PBE0-D3(BJ) on r2SCAN+rVV10 geometries predicts that one HF molecule in glassy SiO2 (at one cell's lowest site, centred 2.63 Å from the nearest atom of the undisturbed glass, closest contact H to O 1.73 Å) (remark: not checked against measurements; a learned potential made the glass) has a dissolution energy (referenced to the free gas, negative if favorable) of -0.39 eV.
HSE06-D3(BJ)//r2SCAN+rVV10 gives the etch reaction 1/2 Sc2O3(s) + 3 HCOOH(g) → Sc(HCOO)3(g) + 1.5 H2O(g) of bulk solid Sc2O3 (Ia-3) (remark: only r2SCAN+rVV10 has a lab check's verdict) an overall reaction energy, normalized per atom removed of 1.02 eV.
harmonic transition-state theory on r2SCAN+rVV10//rev-vdW-DF2 gives CNH(ads) → CN(ads) + H(ads) on the Ru(10-11) surface (remark: the same calculation in rev-vdW-DF2 missed its lab check on barriers) a decadic logarithm of the forward rate coefficient in s⁻¹ at 200 °C of 6.7, a decadic logarithm of the forward rate coefficient in s⁻¹ at 300 °C of 7.8, a decadic logarithm of the forward rate coefficient in s⁻¹ at 400 °C of 8.7 and a common logarithm of the rate constant of the back reaction in s⁻¹ per site, at 300 °C and unit coverages of 3.4.
rev-vdW-DF2 predicts that a bilayer of α-In2Se3-type Ga2Se3 (fourfold side down) in AbBcA BcCaB stacking (sites lettered from the bottom, anions in capitals) (remark: not checked against measurements; rough, as the gap is nearly or fully closed) has a vacuum-aligned VBM (upper-side vacuum) of -6.177 eV and an E_CBM w.r.t. the vacuum above the top surface of -6.132 eV.